First-principles data

PBEsol on HSE06 geometries predicts that a missing O atom next to Si on the Y site in cubic Y₂O₃ (charge 0, spin 1/2, on the Y site with 6 O at a mean 2.28 Å, about C1 symmetry, nucleus: Y with 5 O at 2.21 to 2.32 Å, 3.22 Å from the atom with the most spin) (remark: this charge is never the stable one; the isotropic part lacks core polarization) has an isotropic HFCC of ⁸⁹Y of 1.01 MHz and a ⁸⁹Y dipolar hyperfine coupling constant T (A∥ = A_iso + 2T) of -1.81 MHz. r2SCAN gives a Ga dangling bond (backed by three N) after O addition, near the interface of SiO₂ on the polar faces of Al₀.₂₅Ga₀.₇₅N (0.6 Å into the Al0.25Ga0.75N from interface 1, the metal face, (0001), of Al0.25Ga0.75N against SiO2) (remark: one site in one model; a metastable level in HSE06; a lower structure may be missing; the passivant also bonds to other atoms; the same calculation in HSE06 missed its lab check) an ε(0/-1) − E_VBM, Al₀.₂₅Ga₀.₇₅N of 0.51 eV. LAK on r2SCAN geometries predicts that the metal atom (of those within 4 Å) whose 1s level changes most at interstitial H (charge +1) in a-Ga-Zn-O (cation ratio Ga:Zn = 1:1) (remark: such values missed their lab check; a learned potential made the glass; some sites include a lasting rearrangement of the glass) has a maximum magnitude of C_Q(⁷¹Ga) over 18 such Ga sites of 28.4 MHz, a 1σ variability of the ⁷¹Ga QCC magnitude (C_Q) among 18 Ga sites of 7.0 MHz, a site-averaged size of the nuclear quadrupole coupling constant C_Q of ⁷¹Ga over 14 sites with 4 O neighbors of 15.1 MHz and a site-averaged size of the nuclear quadrupole coupling constant C_Q of ⁷¹Ga over 4 sites with 5 O neighbors of 20.1 MHz. r2SCAN with semicore states predicts that the 12 In atoms in a-In-Ga-O (cation ratio In:Ga = 1:5) (defect-free, quenched sample 3) (remark: such values missed their lab check, which had only other elements; a learned potential made the glass) has a mean absolute ¹¹⁵In quadrupolar coupling constant C_Q over all sites of 226 MHz, a ¹¹⁵In QCC C_Q (mean magnitude over the 5 atoms with an oxygen coordination number of 5) of 234 MHz and a ¹¹⁵In QCC C_Q (mean magnitude over the 7 atoms with an oxygen coordination number of 6) of 221 MHz. r2SCAN+rVV10 predicts that a Co atom (in C5H5Co; bonded to 5 C, and to 3 Cu of the surface) of the adsorbed product of the step Co(C5H5)(CO)* → Co(C5H5)* + CO* (earlier: CoCp(CO)2 dissociates at its bond to CO) on bare Cu(111) slab (coverage 1.14 per nm²) (remark: may be in another magnetic state; the product may have lower forms) has a min. Co-C bond distance of 2.10 Å, a maximum bond distance r_max(Co–C) of 2.11 Å, a closest Co–Cu contact distance to the surface of 2.35 Å, a d_max(Co–Cu_surf) of 2.36 Å and a z coordinate relative to the highest non-hydrogen atom of the slab without adsorbate of 1.8 Å. HISS gives interstitial O near the interface of amorphous HfO2 on monolayer MoS2 (5.5 Å into the amorphous HfO2 from interface 1, bonded to 1 Hf + 1 O at charge +1, bonded to 3 Hf at charge -2, Fermi level at the VBM of monolayer MoS2, against O2 molecules) (remark: one site in one model; includes a wider rearrangement of the stack; the defect moves or rebonds away from this site; its depth differs with its charge; not checked against measurements) a ΔHf (q = -1) of 2.58 eV and a ΔHf (q = -2) of 3.57 eV. LAK on r2SCAN geometries predicts that the O atom (of those within 4 Å) whose 1s level changes most at an O vacancy holding two H (charge 0) in amorphous In-Ga-Zn oxide (In:Ga:Zn = 3:1:2) (remark: such values missed their lab check; a learned potential made the glass; some sites include a lasting rearrangement of the glass) has a 8-site mean of the magnitude of C_Q = eQV_zz/h for O-17 of 3.25 MHz, a ¹⁷O NMR quadrupolar coupling magnitude abs(C_Q), lowest of 8 sites of 1.50 MHz, a maximum magnitude of the ¹⁷O quadrupolar coupling constant C_Q over 8 sites of 5.59 MHz and a ¹⁷O NQCC (C_Q) magnitude scatter (1σ, N = 8 sites) of 1.39 MHz. optB88-vdW on rev-vdW-DF2 geometries predicts that an ordered monolayer of the silanetriol C6H7F9O3Si (O-H* + R-Si(OH)3 → O-Si(OH)2R* + H2O, R = 1H,1H,2H,2H-perfluorohexyl) on hydroxylated α-Al2O3(0001), with 15.3 bridging OH per nm² (remark: this kind of calculation missed its lab check; the silanes aren't cross-linked) has a most favorable packing density by energy per molecule (2.56 or 3.41) of 3.41 molecules/nm². r2SCAN molecular dynamics gives the recoil ejection of F from the surface of clean Al(111) surface after addition of 1.2 F/nm² (kick along the outward normal to the F atom, which has 1 F-Al bond to the surface and is outermost, 0.83 nm² cell at 0 K) (remark: not checked against measurements; the fragment may still share charge with the slab where its flight was stopped) an estimated outward kinetic energy of the ejected F atom after a recoil of 6.61 eV of 0.45 eV. r2SCAN predicts that a missing Ga atom next to Hf on the In site in InGaZnO₄ (space group P2/m, #10) (with its cations ordered, on the In site with 6 O neighbours at a mean 2.19 Å, net spin 1 μB at charge +1 and 2 μB at charge 0, in a metastable form at charge +1) (remark: may be a broken-symmetry spin state; one charge is never the lowest (negative U); one charge would lose its carrier to a band; such values missed their lab check) has an effective phonon energy ħΩ in charge state +1, along the +1/0 configuration coordinate of 18 meV, a lattice relaxation energy in charge state 0, starting from the relaxed structure of charge state +1 of 0.34 eV, a Huang–Rhys factor on the q = 0 potential energy surface, starting from the q = +1 structure of 6.7, an effective phonon energy ħΩ in charge state 0, along the +1/0 configuration coordinate of 25 meV and an emission FWHM at 0 K for electron capture in charge state +1 of 0.34 eV. optB88-vdW//rev-vdW-DF2 predicts that the reaction HiPr-amd* → iPr-amd* + H* on Al/Cu-terminated η2-CuAl(001) (axes b < c < a) (HiPr-amd: N,N'-diisopropylacetamidine, iPr-amd: N,N'-diisopropylacetamidinate) (remark: not checked against measurements) has a reaction energy E_rxn, non-interacting separate adsorbates of -0.46 eV. r2SCAN+rVV10 predicts that a single Si adatom on bare ZrN(100) (remark: the program warned about an electronic state) has a nearest-neighbor N distance at the saddle point of the minimum-barrier hop of 2.60 Å, an elevation above the unadsorbed surface's outermost atom at the activated state of the easiest hop of 1.95 Å, a Bader charge at the saddle point of the lowest-barrier hop of -0.44 e and a magnitude of the adatom's Hirshfeld spin moment at the transition state of the lowest-barrier hop of 0.00 Bohr magnetons.